Task: estimate the r2SCAN result for Cu<sub>2</sub>BaGeS<sub>4</sub> (P3<sub>1</sub>21).
Answer: strongest infrared line 386 cm-1, strongest infrared line's intensity 314 km/mol, total infrared intensity 1783 km/mol and highest polar longitudinal frequency 401 cm-1

Q: What does r2SCAN+rVV10 and r2SCAN give for CdMgTe<sub>2</sub> (I-42d)?
A: The strongest infrared line is 249 cm-1, the strongest infrared line's intensity is 360 km/mol, the total infrared intensity is 758 km/mol and the highest polar longitudinal frequency is 273 cm-1.

Q: What does r2SCAN give for Sc<sub>2</sub>SeS<sub>2</sub> (Immm)?
A: The strongest infrared line is 274 cm-1, the strongest infrared line's intensity is 1548 km/mol, the total infrared intensity is 4013 km/mol and the highest polar longitudinal frequency is 414 cm-1.

Task: estimate the r2SCAN result for MoZnN<sub>2</sub> (P6<sub>3</sub>/mmc).
Answer: strongest infrared line 528 cm-1, strongest infrared line's intensity 1098 km/mol, total infrared intensity 2262 km/mol and highest polar longitudinal frequency 721 cm-1

Q: What does r2SCAN give for grossite Al<sub>4</sub>CaO<sub>7</sub>?
A: The strongest infrared line is 762 cm-1, the strongest infrared line's intensity is 1297 km/mol, the total infrared intensity is 7804 km/mol and the highest polar longitudinal frequency is 1007 cm-1.

Task: estimate the r2SCAN result for PrB<sub>3</sub>O<sub>6</sub> (C2/c).
Answer: strongest infrared line 1415 cm-1, strongest infrared line's intensity 2474 km/mol, total infrared intensity 10104 km/mol and highest polar longitudinal frequency 1566 cm-1

Task: estimate the r2SCAN+rVV10 and r2SCAN result for Sr<sub>6</sub>TeSe<sub>5</sub> (C2/m).
Answer: strongest infrared line 131 cm-1, strongest infrared line's intensity 502 km/mol, total infrared intensity 2267 km/mol and highest polar longitudinal frequency 201 cm-1

Q: What does r2SCAN+U and HSE06 give for NbFeMn<sub>2</sub>O<sub>6</sub> (R3)?
A: The strongest infrared line is 334 cm-1, the strongest infrared line's intensity is 3522 km/mol, the total infrared intensity is 12250 km/mol and the highest polar longitudinal frequency is 771 cm-1.

Q: What does PBEsol+U give for VMg<sub>2</sub>O<sub>3</sub> (P-3m1)?
A: The strongest infrared line is 436 cm-1, the strongest infrared line's intensity is 1582 km/mol, the total infrared intensity is 3432 km/mol and the highest polar longitudinal frequency is 678 cm-1.

Q: What does r2SCAN+rVV10 and r2SCAN give for In<sub>2</sub>Mg<sub>2</sub>S<sub>5</sub> (P-3m1)?
A: The strongest infrared line is 248 cm-1, the strongest infrared line's intensity is 1824 km/mol, the total infrared intensity is 3484 km/mol and the highest polar longitudinal frequency is 414 cm-1.

Q: What does r2SCAN give for BeKPO<sub>4</sub> (Pna2<sub>1</sub>)?
A: The strongest infrared line is 1025 cm-1, the strongest infrared line's intensity is 630 km/mol, the total infrared intensity is 4896 km/mol and the highest polar longitudinal frequency is 1257 cm-1.

Task: estimate the r2SCAN result for LiZnP (F-43m).
Answer: strongest infrared line 377 cm-1, strongest infrared line's intensity 812 km/mol, total infrared intensity 1311 km/mol and highest polar longitudinal frequency 427 cm-1